Calculated properties

ZrUK2O6 [No. 225] by r²SCAN, of the electrons alone, at long wavelengths -> refractive index n 2.145, refractive index anisotropy (Δn) 0.000
BaAs [No. 225] by r²SCAN+rVV10 -> energy width ΔE of the transparent range above the lowest plasmon resonance 0.14 eV, bandwidth of hyperbolic dispersion 0.00 eV, C* 11, lightness in CIE L*a*b* colour space 35, color coordinate a* -3, CIELAB b* -10
HfScN2 [No. 194] by DFT-r2SCAN -> ρ_calc 9.12 g/cc, ΔE vs. competing phases 78 meV atom⁻¹, cohesive energy 7.03 eV atom⁻¹, density of states at the Fermi level 0.33 per eV per atom
perovskite potassium cobalt trifluoride by r²SCAN+U -> largest atomic magnetic moment 2.63 Bohr magnetons, μ0M 0.00 T, E(lowest non-FM order) − E(FM) -51 meV per magnetic atom [experiment: ordered moment 3.3 μB (perovskite, for Co)]
ordered GeAs0.5P0.5 [No. 62] by r²SCAN+D4 -> theoretical bandgap energy 0.0 eV
ZrRb2As2 [No. 122] by r²SCAN+rVV10 -> volume 34 A^3/atom
BaCs3SbTe [No. 156] by DFT-r2SCAN -> ρ_calc 4.54 g/cc, ΔE vs. competing phases 57 meV atom⁻¹, cohesive energy 2.55 eV atom⁻¹
Bi2CdSe [No. 166] by r²SCAN+rVV10 -> formation enthalpy -0.3 eV atom⁻¹
Ge2TeSe [R3m] by r²SCAN, of the electrons alone, at long wavelengths -> refractive index anisotropy (Δn) 0.531, refractive index n 5.450
diindium tritelluride (In2Te3) [No. 9] by r²SCAN+rVV10, averaged at 300 K -> average hole effective mass 0.46 m₀ [experiment: In2Te3 (F-43m): hole mass 1.23 m_e (300 K)]
Ba2As3P4I [No. 11], temperature: 300 by Boltzmann equation in PET-MAD, on a structure that the potential relaxed and DFT didn't -> mean lattice thermal conductivity κL at 300 K (BTE, machine learning potential) 0.70 W/m-K, phonon thermal conductivity in the direction of highest conductivity at 300 K from Boltzmann transport calculations with an ML potential 0.75 W/m-K, lattice contribution to the thermal conductivity at 300 K, minimized over direction (Boltzmann equation, ML interatomic potential) 0.61 W/m-K, ratio of largest to smallest principal lattice thermal conductivity at 300 K from the phonon Boltzmann equation with a machine-learnt potential 1.23, direction-averaged LTC in the isotopically pure limit at 300 K (MLP-based phonon BTE) 0.70 W/m-K, MLIP-BTE average phonon linewidth normalized by frequency at 300 K 2.4 %
LiPtH3 [Pm-3m] by DFT-r2SCAN -> 300 K resistivity of 8-nm-wide square nanowires calculated with the r²SCAN functional 7.2 μΩ-cm
NbFeRh2 [P4/mmm] by DFT-r2SCAN -> volume 15 A^3/atom
Zr2Se3S3 [Pm] by r²SCAN+rVV10 (remark: without LO-TO splitting) -> highest-frequency Γ mode without LO–TO splitting 528 1/cm
Al2GaRu2 [No. 139] by DFT-r2SCAN -> ρph(300 K) along the best-conducting direction (r2SCAN) 7.45 μΩ-cm, resistivity anisotropy ρ_max/ρ_min (r2SCAN) 4.98, electrical resistivity due to phonon scattering at 77 K, calculated with Ziman's formula and the r2SCAN functional 1.32 μΩ-cm, r2SCAN phonon-limited TCR at 300 K 0.381 % per K, electron momentum relaxation time at 300 K (Drude model) 26.0 fs, ħω_p (r²SCAN) 4.30 eV
RuTh2C2 [No. 139] by DFT-r2SCAN -> net spin moment 0.0 Bohr magnetons per atom
LuMnRh2 [Fm-3m] by a learned potential, quasi-harmonic to first order, on a structure that the potential relaxed and DFT didn't -> axial thermal expansivity (1/c)(dc/dT) at 300 K from an ML potential 10.0 ppm/K
NiLaBN [No. 129] by DFT-r2SCAN -> bulk resistivity at room temperature 38 μΩ-cm
ZnHf3C2 [No. 164] by phonons alone in PBEsol, at 300 K -> electron mean free path at 300 K 10.6 nm
VNaO2F2 [No. 4] by DFT-r2SCAN -> ρ_calc 3.15 g/cc, cohesive energy 5.02 eV atom⁻¹
scheelite-type thorium germanate by an independent-particle absorption spectrum (r²SCAN, shifted to HSE06's gap) -> variation of the optical absorption onset with polarisation 0.06 eV, α(589 nm) 0.00 per μm, birefringence (λ = 589 nm) 0.000, theoretical absorption onset relative to the band gap 0.06 eV
Pb2RaF6 [No. 71] by r²SCAN+rVV10 -> volume 18 A^3/atom
Sr2Mg2AuP3 [P63/mmc] by DFT-r2SCAN -> formation enthalpy -1.1 eV atom⁻¹
δ-Al3Pd2 by DFT-r2SCAN -> formation enthalpy -0.8 eV atom⁻¹